With DFT-r2SCAN, we obtain for InTiSc2 (space group No. 123) a density of states N(E) averaged over approximately EF ± 0.2 eV of 1.100 states/eV per atom, a Fermi-surface average of vF of 3.013 10⁵ m/s, a Voigt–Reuss–Hill shear modulus of 38.13 GPa, a Young's modulus (Voigt–Reuss–Hill average) of 98.29 GPa, an elastic constant C11 of 130.5 GPa and an elastic constant C12 of 29.49 GPa. Calculations on Rh2Sr2GeSi (space group No. 99) ((001) in-plane biaxial strain of -2%) with vdW-DF3-opt1 yield a density of states N(E) averaged over approximately EF ± 0.2 eV of 0.531 states/eV per atom and a mean biaxial stress (tension positive) of -2.587 GPa. With AM05+SOC, we obtain for Ru2TiSi (space group No. 225) a density of states N(E) averaged over approximately EF ± 0.2 eV of 0.035 states/eV per atom. With DFT-PBEsol, we obtain for WLaSr2O6 (space group No. 12) ((001) in-plane biaxial strain of -0.5%) a density of states N(E) averaged over approximately EF ± 0.2 eV of 0.419 states/eV per atom, an energy relative to the unstrained structure of 0.373 meV atom⁻¹ and a mean biaxial stress (tension positive) of -0.766 GPa. With DFT-PBEsol, we obtain for Al2NiRh4Cr (space group No. 123) (same cell size and shape as CrRh4NiGa2) (remark: doubtful) a density of states N(E) averaged over approximately EF ± 0.2 eV of 1.313 states/eV per atom and a spin polarization near the Fermi level of 17.56 %. With DFT-PBEsol, we obtain for Cd3MgO4 (space group No. 47) a density of states N(E) averaged over approximately EF ± 0.2 eV of 0.089 states/eV per atom. Calculations on Co3RuW2 (space group No. 166) (same cell size and shape as Nb2RuCo3) with DFT-r2SCAN (remark: doubtful: the cells may be in different spin or electronic states, so their differences needn't come from the stated change) yield a density of states N(E) averaged over approximately EF ± 0.2 eV of 0.843 states/eV per atom. With DFT-PBEsol, we obtain for SnInAg (space group No. 160) a density of states N(E) averaged over approximately EF ± 0.2 eV of 0.426 states/eV per atom and a Fermi-surface average of vF of 10.49 10⁵ m/s.